* triclinic Al₂Si₂S₃O₃ (space group P1, no. 1): AM05 (remark: doubtful: it includes the strain energy of another functional's geometry) enthalpy of mixing ΔH_mix from the P3̄1m end members AlSiO₃ and AlSiS₃ 101.4 meV atom⁻¹